Simulation summary

Calculations on Hf_{Y} (next to 5 P and 1 Se) in tetragonal Y4P3Se [I4/mmm, tetragonal] (1 in 16) with PET-OMat-S (machine-learned potential) yield a substitution energy of 1.26 eV.
With r2SCAN, we obtain for Si_{Al} in rhombohedral Zr2VAl3 [R-3m, rhombohedral] (1 in 12) a substitution energy of -0.42 eV.
With SevenNet-l3i5 (machine-learned potential), we obtain for Li_{Pd} in orthorhombic Pd2B [Pnnm, orthorhombic] (1 in 16) a substitution energy of 0.12 eV.
Calculations on Pb_{In} in hexagonal Ag5In [P-62m, hexagonal] (1 in 6) with r²SCAN+SOC (remark: doubtful: it includes the strain energy of another functional's geometry) yield a substitution energy of 0.76 eV.
With BLYP, we obtain for In substituting for Mg in MgYAu2 [Fm-3m] (1 in 8) (remark: doubtful: it includes the strain energy of another functional's geometry) a substitution energy of 0.53 eV.
With HSE06, we obtain for Zn_{In} in chalcopyrite AgInTe2 (1 in 8) (remark: doubtful: it includes the strain energy of another functional's geometry) a substitution energy of 0.74 eV.
With SevenNet-l3i5 (machine-learned potential), we obtain for Al substituting for Si (5-fold site) in Sr2Au4ZnSi3 [C222] (1 in 9) a substitution energy of -0.34 eV.
Calculations on Se_{N} in rhombohedral TiZrCN [R3m, rhombohedral] (1 in 7) with optB86b-vdW (remark: doubtful: it includes the strain energy of another functional's geometry) yield a substitution energy of 3.65 eV.
Calculations on Cd substituting for Si in Pt2Si [I4/mmm] (1 in 8) with HSE06 (remark: doubtful: it includes the strain energy of another functional's geometry) yield a substitution energy of 2.38 eV.
With PBEsol, we obtain for N_{O} (site 4 of 4) in rhombohedral MgTi2O4 [R3m, rhombohedral] (1 in 16) a substitution energy of 2.32 eV.
Calculations on Cs_{Ba} in tetragonal BaMgAg2In [I-4m2, tetragonal] (1 in 5) with PBEsol yield a substitution energy of 1.69 eV.
With LDA, we obtain for Pt_{Ge} in L12 Ni3Ge [Pm-3m, cubic] (1 in 8) (remark: doubtful: it includes the strain energy of another functional's geometry) a substitution energy of 1.71 eV.
Calculations on Sn_{Al} in rhombohedral YSc2AlO6 [R3, rhombohedral] (1 in 4) with PBEsol yield a substitution energy of 4.81 eV.
With LDA, we obtain for Ni_{Co} in cubic V6RuCo [Pm-3, cubic] (1 in 4) (remark: doubtful: it includes the strain energy of another functional's geometry) a substitution energy of 0.19 eV.
Calculations on Fe_{Pt} in L12 VPt3 (1 in 24) with PET-OMat-S (machine-learned potential) yield a substitution energy of 0.14 eV.
Calculations on Co_{Pt} (next to 6 Zn) in orthorhombic La2Pt5Zn5 [Pmmm, orthorhombic] (1 in 10) with HSE06 yield a substitution energy of 2.88 eV.
With PET-OMat-S (machine-learned potential), we obtain for Si substituting for Ga (site 2 of 3) in ScFe6Ga6 [C2/m] (1 in 12) a substitution energy of -0.20 eV.
Calculations on Se_{As} in orthorhombic Cs2GeAs2 [Ibam, orthorhombic] (1 in 12) with HSE06 yield a substitution energy of -0.38 eV.
With SevenNet-l3i5 (machine-learned potential), we obtain for Ag_{Pt} (next to 2 Ga and 10 Pt) in tetragonal Pt8Ga [I4/mmm, tetragonal] (1 in 24) a substitution energy of 0.37 eV.
Calculations on Si_{In} (site 2 of 3) in monoclinic In3Al2PSb4 [Cm, monoclinic] (1 in 9) with MS0 (remark: doubtful) yield a substitution energy of 1.34 eV.
With r2SCAN, we obtain for Zn_{Si} in 2H-SiC (1 in 18) a substitution energy of 4.51 eV.
With r²SCAN-L, we obtain for Ni substituting for Co in CoWP2 [P63/mmc] (1 in 8) (remark: doubtful: it includes the strain energy of another functional's geometry) a substitution energy of 0.05 eV.
With PBEsol, we obtain for In substituting for Sc in ScTe2 [C2/m] (1 in 10) a substitution energy of 3.17 eV.
With HSE06, we obtain for Fe_{Mo} (next to 2 Mo and 6 V) in rhombohedral V3Mo4 [R-3, rhombohedral] (1 in 16) (remark: doubtful) a substitution energy of 1.39 eV.